Computed values

| crystal | space group | system | method | remark | result |
|---|---|---|---|---|---|
| interstitial O near the interface of amorphous HfO2 on amorphous InGaZn4O7 | - | 1.9 Å into the amorphous HfO2 from interface 1, bonded to 2 Hf + 1 O at charge +2, bonded to 4 Hf at charge -2 | TASK | one site in one model; one charge is only metastable; the glass itself may hold the carrier; not converged with the cell's size; the same calculation in HSE06 missed its lab check | (+2/+1) charge transition level above the a-InGaZn4O7 VBM -0.57 eV |
| ZB AlN containing 8.33% yttrium (cation basis) | - | stress-free, Al44Y4N48 SQS supercell, one configuration | DFT (PBEsol) | not checked against measurements | lattice parameter a 4.446 Å |
| extra O atom at an interstitial site in a stack of amorphous Ta2O5 between TiN(001) electrodes | - | at a depth of 2.2 Å into the electrode from interface 1, 8.6×10¹³ cm⁻² | HSE06 hybrid DFT | one site in one model; the defect moves or rebonds away from this site; the oxide holds a little charge at the Fermi level; only its sign was checked against measurements | ΔΦ_B,n (> 0 when the effective work function increases) -0.04 eV |
| bare AlN (10-10) substrate | - | surface Al atom (bonded to 3 N, and to N of the adsorbate; 0.1 Å above the adsorbate-free surface's top heavy atom) beside intact adsorbed SiMe3(NMe2), at a coverage of 1.08/nm² | PBEsol ΔSCF on r2SCAN+rVV10 geometries | its lab check passed, but had no case like this; at best metastable, as a reacted form is lower | Al 2p3/2 core-level shift with respect to the substrate line 0.36 eV |
| wurtzite cadmium(II) sulfide | P63mc | Sn_S center | DD-RSH-CAM | this charge state isn't settled | shortest Sn–S separation, defect charge +4 2.60 Å; distance of the Sn atom from the lattice site, charge +4 1.81 Å; shortest Sn–S separation, defect charge +2 2.51 Å; distance of the Sn atom from the lattice site, charge +2 2.19 Å; shortest Sn–Cd separation, defect charge +1 2.93 Å; distance of the Sn atom from the lattice site, charge +1 0.05 Å |
| complexation of aqueous [TaO(OH)3(H2O)2] by NH2OH to form [Ta(NH2O)(OH)4(H2O)] with loss of H2O | - | ligand, in any protonation state: hydroxylamine | ωB97M-V/SMD//B3LYP-D4 with no outer waters | not checked against measurements, and ωB97M-V/SMD's mean absolute error on binding constants is 8.1 log units | log K at 25 °C 6.2; standard Gibbs free energy of reaction at 25 °C -35.6 kJ/mol |
| bare Cu(110) | - | surface Cu atom (bonded to 11 Cu; 1.1 Å below the surface's top heavy atom; one of 12 alike) | r2SCAN ΔSCF on r2SCAN+rVV10 geometries | - | Cu 2p3/2 BE (vs. E_F, one-point calibration to experiment) 932.71 eV; Cu 2p3/2 core-level shift with respect to the substrate line -0.09 eV; initial-state component of the Cu 2p3/2 binding energy shift with respect to the substrate line -0.10 eV; final-state term of ΔE_B(Cu 2p3/2) relative to the substrate peak 0.01 eV |
| gas-phase reaction Be(OEt)2 → BeH(OEt) + MeCHO | - | - | CCSD(T)//PBE0-D3(BJ) | not checked against measurements; the saddle lies below the separated products | H_TS − H_reactants at 298 K, single step 190.0 kJ/mol |
| otherwise H-passivated (110) surface of Si | - | gain peak (mostly the Si-H stretch of SiH bonded to three Si) in the infrared difference spectrum (after less before, reacting groups only, field normal to the surface, 20 cm-1 line width) of the step Cl* + H* → HCl(g) (at two bonded surface atoms (Si-Cl and Si-H)), 1.3 nm² per periodic cell | r2SCAN+rVV10 | not checked against measurements; this method's intensities are noisy on Si and Ge, and weak ones by twofold or more; the product may have lower forms | infrared intensity per cell of a single line as high as the gain peak 17 km/mol |
| tetragonal hafnium orthosilicate | I41/amd | V_Hf center, spin magnetic moments of 2 and 1 μB in charge states +2 and +1, respectively, metastable in charge state +1 | r2SCAN meta-GGA | one charge would lose its carrier to a band; this method missed its lab check | E(2+/+) - E_VBM 0.00 eV; E_CBM - E(2+/+) 6.00 eV |
| gas-phase reaction Rh(EtCp)(CO)2 + H2 → RhH(CO)2 + EtCpH | - | - | transition-state theory on ωB97M-V//PBE0-D3(BJ) | not checked against measurements; the saddle lies below the separated products; oxidative addition wasn't searched | decadic logarithm of the rate per molecule (s⁻¹) at T = 200 °C with 100 Pa of the co-reactant -13.3; decadic logarithm of the rate per molecule (s⁻¹) at T = 300 °C with 100 Pa of the co-reactant -10.3; decadic logarithm of the rate per molecule (s⁻¹) at T = 400 °C with 100 Pa of the co-reactant -8.2 |
| non-crystalline In-Ga oxide of metal composition In:Ga = 1:5 | - | Ga atom (bonded to 4 O at 1.80 to 1.89 Å), undefected host, quenched structure no. 2 | LAK on r2SCAN geometries | such values missed their lab check; a learned potential made the glass | C_Q (e²qQ/h) of ⁷¹Ga -18.1 MHz |